Simulation summary

regular Si-Si bond with added 2 H near the interface of SiO2 on Si(001), 0.2 Å into the amorphous SiO2 from interface 2 | r2SCAN (remark: one site in one model; shallow levels aren't counted) | thermodynamically stable charge state across the entire band gap of Si: 0.00 e
TiSi2 (No. 70), vacancy-mediated migration of Sn, on Si's site, paired with a vacancy of Si, axes a < b < c | RPBE on r²SCAN geometries (remark: the same calculation in r2SCAN missed its lab check) | Ea for diffusion at constant cv: 0.47 eV
hexagonal La2O3 (P-3m1), K migration by the interstitial mechanism, path: the lowest for long-range travel within one plane, charge +1 | r2SCAN (remark: not checked against measurements) | activation energy for migration: 1.31 eV | ΔVm (> 0 if the migration barrier rises under compression): 22.9 Å3 | dE_m/dε for in-plane biaxial strain, (001) plane (ε > 0 in tension): 291 meV/% | (∂Em/∂ε)_min over orientations, uniaxial stress along [100], tension positive: 3 meV/% | maximum strain derivative of the migration barrier over orientations, uniaxial stress along [100] (tensile strain positive): 122 meV/%
Au2Pb (Fd-3m), r2SCAN structure | r2SCAN | product of bulk resistivity and electron mean free path, ρ₀λ, for constant mean free path: 42.5 ×10⁻¹⁶ Ω m²
Mo(OH)F4 adsorbed on Mo(110) | optB88-vdW//rev-vdW-DF2 (remark: the same calculation in rev-vdW-DF2 missed its lab check) | E_f (vs. Mo(s), HF(g), H2O(g), H2(g)): -5.32 eV
RuO3* → RuO2* + O* step on ruthenium/silicon-terminated CsCl-type RuSi(110) | harmonic transition-state theory on optB88-vdW//rev-vdW-DF2 (remark: the same calculation in rev-vdW-DF2 missed its lab check on barriers; the surface itself rearranges; only an estimate, as no saddle converged; a reactant or product has no intact minimum) | log10 of the backward rate constant in site⁻¹ s⁻¹ at 300 °C and unit coverages: 1.5
free-standing (101) slab of polar orthorhombic (Pca21) HfO2 with 12 cation layers, polar axis c, 1×2 cell, with 1 × (O²⁻ added on the positive face and O²⁻ taken off on the negative face) per 73 Å² cell | r²SCAN+rVV10 (remark: not checked against measurements) | effective coordination number in cation layer 7, counted from the positively polarized surface: 6.8 | effective coordination number in cation layer 8, counted from the positively polarized surface: 6.8 | effective coordination number in cation layer 9, counted from the positively polarized surface: 6.8 | effective coordination number in cation layer 10, counted from the positively polarized surface: 6.8 | effective coordination number in cation layer 11, counted from the positively polarized surface: 6.3 | effective coordination number in cation layer 12, counted from the positively polarized surface: 5.0
ligand exchange between HfCl4 and SiH3N(CH3)2 to give Hf(N(CH3)2)Cl3 and SiH3Cl in the gas phase | ωB97X-D3(BJ) | r_Hf–N (new bond in product 1): 1.98 angstrom | Hf–N Mayer bond order in the first product (new bond): 1.20 | Hirshfeld atomic charge of hafnium in product 1: 0.66 e | new Si–Cl bond length in the second product: 2.05 angstrom | MBO of the newly formed Si–Cl bond in product 2: 1.13 | q(Si) (Hirshfeld, second product): 0.34 e
gas-phase InF3 + AlH(CH3)2 ligand-exchange product complex before dissociation into InHF2 and Al(CH3)2F, singlet | ωB97X-D3(BJ) | ΔS(298 K, 1 bar) relative to separated reactants: -173.7 J/(mol K) | fluorine–aluminum interatomic distance for the additional bond joining the reactants: 1.83 angstrom | F-Al MBO (additional reactant–reactant bond): 0.61 | sum of Hirshfeld atomic charges Σq over the fragment from reactant 1: -0.06 e
β-Si3N4(0001) with 6.0 Si-H and 6.0 NH per nm², band of the bend of SiH bonded to three N (mixed with the antisymmetric Si-N stretch of NH bonded to two Si; the higher in wavenumber of 2 such; 3 modes per cell), 1.5 nm² cell | rev-vdW-DF2 (remark: such values missed their lab check in r2SCAN+rVV10; less sure, as it couples to atoms that were held) | intensity-weighted mean harmonic frequency: 904 cm-1
wurtzite Al0.75Sc0.25N with Ga on 16.7% of the cation sites, (0001) film at -2% biaxial strain, one quasi-random Al28Sc12Ga8N48 cell, uniform polarization reversal through the layered hexagonal structure | r²SCAN+rVV10 | transition-state cell volume normalized per cation site: 20.33 Å3 | c/a at the transition state: 1.484 | theoretical E_gap (at the transition state): 2.38 eV
In2O3 in the amorphous phase, O atom (bonded to 4 In at 2.14 to 2.23 Å) (the lower in coupling of 2 such), defect-free, quenched sample 3 | HSE06 on r²SCAN geometries (remark: such values missed their lab check; a learned potential made the glass) | ¹⁷O QCC (C_Q): -1.88 MHz